## Cd1 Pb3 S2 Se2 (space group I4/mmm)
DFT-PBEsol results
remark: doubtful: the cell and its end members may not have kept one structure
energy of mixing ΔE_mix (reference states: Pb2SSe and Cd2SSe, both in space group P4/mmm): 23.16 meV per atom

## Cd3 Pb1 S2 Se2 (space group I4/mmm)
r2SCAN+rVV10 results
remark: doubtful: it includes the strain energy of another functional's geometry
energy of mixing ΔE_mix (reference states: Pb2SSe and Cd2SSe, both in space group P4/mmm): 22.24 meV per atom